{"compound": "bare Ag(111) surface", "system": "ordered monolayer of the thiol C12H23F3S (R-SH → RS* + ½ H2, R = 12,12,12-trifluorododecyl), 3.47 molecules per nm², 1 per cell", "method": "r2SCAN+rVV10 on rev-vdW-DF2 geometries", "remark": "not checked against measurements", "work function Φ of the uncoated substrate [eV]": 4.56}
{"compound": "bare Al(111)", "system": "ordered monolayer of the carboxylic acid C12H24O2 (R-COOH → RCOO* + ½ H2, R = undecyl), 4.15 molecules per nm², 2 per cell", "method": "r2SCAN+rVV10 on rev-vdW-DF2 geometries", "remark": "not checked against measurements", "work function Φ of the uncoated substrate [eV]": 4.15}
{"compound": "bare Rh(111) surface", "system": "ordered monolayer of the thiol C6H5F9S (R-SH → RS* + ½ H2, R = 1H,1H,2H,2H-perfluorohexyl), 2.3 molecules per nm², 1 per cell", "method": "optB88-vdW on rev-vdW-DF2 geometries", "remark": "not checked against measurements; noisy by about 0.05 eV", "work function Φ of the uncoated substrate [eV]": 5.46}
{"compound": "bare Ir(111) surface", "system": "ordered monolayer of the carboxylic acid C5H10O2 (R-COOH → RCOO* + ½ H2, R = butyl), 4.49 molecules per nm², 2 per cell", "method": "r2SCAN+rVV10 on rev-vdW-DF2 geometries", "remark": "not checked against measurements", "work function Φ of the uncoated substrate [eV]": 5.64}